According to rev-vdW-DF2, Sc(acac)3 adsorbed on Al/Sc-terminated Al3Sc(111) precovered with 1.5 acac per nm² (2.03 nm² cell, acac: acetylacetonate) has a longest Sc-O bond length within the adsorbate of 2.25 Å and a longest C-O bond length within the adsorbate of 1.48 Å.